Calculated properties

Ca3Rh2Zn4 (space group C2/m) was studied in r²SCAN, where its R at λ = 450 nm equals 56 %, its R at λ = 550 nm equals 58 %, its R at λ = 633 nm equals 59 % and its R at λ = 650 nm equals 59 %.